| crystal | space group | case | theory | remark | result |
|---|---|---|---|---|---|
| BaCu<sub>2</sub>InS<sub>4</sub> | I-42m | indium-site gallium, sublattice concentration 1/4 | PET-OMAD-S (machine-learned potential) | - | substitutional energy -0.42 eV |
| O<sub>3</sub>SiZn ilmenite | - | silicon-site nickel, sublattice concentration 1/14 | HSEsol | doubtful | calculated maximum bandgap in the neighbourhood of the Fermi energy 3.412 eV |
| Cl<sub>3</sub>KMn(1 0 1) slab | P4/mbm | 8.1 Å thick film | HSE06 | not the ground state | surface energy γ 0.13 J m⁻² |
| IrMgPtTi(1 0 0) slab | I-4m2 | 6.2 Å thick film | r2SCAN | - | average nearest-neighbour interatomic distance 2.627 Å; film thickness measured between the outermost atomic centers 4.944 Å; shortest interatomic distance d<sub>min</sub> 2.566 Å |